Computed values

1. atomic Mo adsorbed on Mo(110) precovered with 4.5 CN per nm², lateral cell area: 1.12 nm²: rev-vdW-DF2 d_min(Mo_ads-Mo_surf) 2.46 Å
2. MoO(NH3)Cl* on the Mo/N-terminated β-Mo2N(001) surface: rev-vdW-DF2 d_min(Mo_ads-Mo_surf) 2.65 Å, minimum adsorbate–surface Cl–Mo distance 2.49 Å, minimum adsorbate–surface O–Mo distance 2.00 Å, Mo–Cl bond length in the adsorbate 2.43 Å, Mo–N bond length in the adsorbate 2.29 Å, N–H bond length in the adsorbate 1.02 Å